Simulation summary

[CHGNet 0.3.0 (machine-learned potential)] Ir5Ni3 in I-4m2, -2.4% biaxial strain in the (001) plane: energy relative to the unstrained structure = 11.80 meV per atom, mean biaxial stress (tension positive) = -6.798 GPa
[r2SCAN] cubic Pb2HfMgO6 in F-43m: mean atomic volume = 14.2 Å^3/atom